Simulation summary

With RPBE//rev-vdW-DF2, we obtain for scission of surface-bound Si(CH₃)₂(OH) into surface-bound Si(CH₃)(OH) and CH₃ on Ru(0001) a forward barrier Ea,fwd, referenced to the adsorbed reactant of 0.33 eV.
With rev-vdW-DF2, we obtain for the dissociation of CH₃CH₂CH₂* into CH₃CHCH₂* and H* on Si-terminated hexagonal MoSi₂(101̄1) (remark: this method missed its lab check; the surface itself rearranges; the barrier may be too low, as DFT didn't follow the whole path) a forward barrier Ea,fwd, referenced to the adsorbed reactant of 1.26 eV.
With rev-vdW-DF2, we obtain for ring-opening reaction of cyclo[CH(O)CHCHCHCH]* to adsorbed CHCHCHCHCHO over Ni(111) (remark: this method missed its lab check) a forward barrier Ea,fwd, referenced to the adsorbed reactant of 0.56 eV.
Calculations on scission of surface-bound Mo(CO)₄ into surface-bound Mo(CO)₃ and CO on Mo(110) with optB88-vdW//rev-vdW-DF2 (remark: the same calculation in rev-vdW-DF2 missed its lab check) yield a forward barrier Ea,fwd, referenced to the adsorbed reactant of 0.20 eV.